Formula; Space group; Case; Method; Remark; Result
Mo3ReS10W; Cm; -; rVV10; -; near-Fermi-level density of states (DOS, window half-width ≈ 0.4 eV) 0.460 states/eV per atom
Hf2Al; I4/mcm; Si substituting for Al, 25% Si; vdW-DF-cx; -; near-Fermi-level density of states (DOS, window half-width ≈ 0.4 eV) 0.967 states/eV per atom
CoIr3La2Si4; P-4m2; Ba substituting for La (Ba(La)), on 1 of 6 sublattice sites; GAM; -; near-Fermi-level density of states (DOS, window half-width ≈ 0.4 eV) 0.539 states/eV per atom
Ca3GaO; Pm-3m; Pb substituting for Ga (Pb(Ga)), on 1 of 7 sublattice sites; r2SCAN+SOC; -; near-Fermi-level density of states (DOS, window half-width ≈ 0.4 eV) 0.497 states/eV per atom
CuGa2Te4; I-42m; -; r2SCAN meta-GGA; -; near-Fermi-level density of states (DOS, window half-width ≈ 0.4 eV) 0.427 states/eV per atom
Mg2Si; Pnma; Ag substituting for Mg (Ag(Mg)) (12-fold site), on 1 of 16 sublattice sites; OFR2; -; near-Fermi-level density of states (DOS, window half-width ≈ 0.4 eV) 0.242 states/eV per atom
Hf2CuAs4; P-4m2; Ag substituting for Cu, 1 in 4; r2SCAN+rVV10; -; near-Fermi-level density of states (DOS, window half-width ≈ 0.4 eV) 0.199 states/eV per atom
Mo5Ta; C2/m; -; HSE06 hybrid DFT; -; near-Fermi-level density of states (DOS, window half-width ≈ 0.4 eV) 0.417 states/eV per atom
4H-Ag; -; Nb at a substitutional site (Nb(Ag)) (site 1 of 2), on 1 of 36 sublattice sites; GGA-PBEsol; -; near-Fermi-level density of states (DOS, window half-width ≈ 0.4 eV) 0.373 states/eV per atom
Nb8Al; Fmmm; -; SG4; -; near-Fermi-level density of states (DOS, window half-width ≈ 0.4 eV) 1.084 states/eV per atom
Mo; Im-3m; -; WC; -; near-Fermi-level density of states (DOS, window half-width ≈ 0.4 eV) 0.695 states/eV per atom
Cu2GeS3; Imm2; Sn substituting for S (Sn(S)) (next to 2 Cu and 2 Ge), on 1 of 15 sublattice sites; r2SCAN+SOC; doubtful: the average over energy may be far from the value at the Fermi level itself, and can even change the other way; near-Fermi-level density of states (DOS, window half-width ≈ 0.4 eV) 0.164 states/eV per atom
AuS2Sc4Se; P2/m; neutral N interstitial (N(i)), periodic cell with 32 atoms; r2SCAN+SOC; -; near-Fermi-level density of states (DOS, window half-width ≈ 0.4 eV) 0.507 states/eV per atom
Co2Cu2NiRu3; C222; -; r2SCAN meta-GGA; -; "near-Fermi-level density of states (DOS, window half-width ≈ 0.4 eV) 1.005 states/eV per atom; near-EF spin polarization -16.41 %; largest local magnetic moment (spin contribution) 1.945 μ_B"
δ-MoN; P63mc; Fe substituting for Mo (Fe(Mo)) (site 1 of 2), on 1 of 16 sublattice sites; WC; -; "near-Fermi-level density of states (DOS, window half-width ≈ 0.4 eV) 0.422 states/eV per atom; near-EF spin polarization -0.37 %; M_tot per cell 2.153 μ_B; largest local magnetic moment (spin contribution) 2.564 μ_B"
MoSe8Ta2W; P3m1; -; HSE06+D3(BJ); -; near-Fermi-level density of states (DOS, window half-width ≈ 0.4 eV) 0.286 states/eV per atom
N7NbTi2Zr4; R-3m; Sc substituting for Zr (Sc(Zr)) (site 2 of 2), doped with 8.33% scandium; GAM; -; near-Fermi-level density of states (DOS, window half-width ≈ 0.4 eV) 0.386 states/eV per atom
Cu2GePd6; C2/m; Ga substituting for Ge (Ga(Ge)), on 1 of 4 sublattice sites; SG4; -; near-Fermi-level density of states (DOS, window half-width ≈ 0.4 eV) 0.614 states/eV per atom
Ba2Co4O11Tb2; Pmmm; -; GGA-PBEsol; -; "near-Fermi-level density of states (DOS, window half-width ≈ 0.4 eV) 1.284 states/eV per atom; near-EF spin polarization -78.71 %; largest local magnetic moment (spin contribution) 5.989 μ_B"
Mo5Si3; C2/c; Mg substituting for Mo (Mg(Mo)) (15-fold site), on 1 of 20 sublattice sites; GGA-PBEsol; -; near-Fermi-level density of states (DOS, window half-width ≈ 0.4 eV) 0.617 states/eV per atom
InB4N4P; R3m; neutral P vacancy, 40-atom cell; r2SCAN meta-GGA; -; near-Fermi-level density of states (DOS, window half-width ≈ 0.4 eV) 0.104 states/eV per atom
CaCoRuSi2; I-4m2; -; GGA-PBEsol; -; near-Fermi-level density of states (DOS, window half-width ≈ 0.4 eV) 0.518 states/eV per atom
Nb3S4; P63/m; C substituting for S (C(S)) (4-fold site), doped with 6.25% carbon; GFN1-xTB (tight binding); -; near-Fermi-level density of states (DOS, window half-width ≈ 0.4 eV) 0.927 states/eV per atom
AlHfMn4; F-43m; Fe substituting for Mn (Fe(Mn)), on 1 of 16 sublattice sites; TM; doubtful; "near-Fermi-level density of states (DOS, window half-width ≈ 0.4 eV) 0.971 states/eV per atom; near-EF spin polarization -1.38 %; M_tot per cell 5.348 μ_B; largest local magnetic moment (spin contribution) 2.007 μ_B"